| Crystal | Space group | System | Functional | Remark | Highest phonon wavenumber at q = 0 (without LO–TO splitting) [cm^-1] |
|---|---|---|---|---|---|
| PtRh | P4/mmm | - | SevenNet-0 (machine-learned potential) | without LO-TO splitting | 159 |
| HgCs2FBr3 | Immm | - | PBEsol | without LO-TO splitting | 220 |
| PdLi2O2 | Immm | - | r2SCAN | without LO-TO splitting | 623 |
| NbMoSe3Te | P3m1 | -2% biaxial strain in the (0001) plane | r²SCAN+D3(BJ) | without LO-TO splitting | 317 |
| AlHgRbF6 | P312 | - | PBEsol | without LO-TO splitting | 545 |
| BiGd2O2 | I4/mmm | +1% [001] uniaxial strain | r2SCAN | without LO-TO splitting | 509 |
| ScInGe2O7 | C2 | constrained to the YScGe2O7 lattice | r2SCAN | without LO-TO splitting | 982 |
| InCuAg2 | Imm2 | - | PBEsol | without LO-TO splitting | 175 |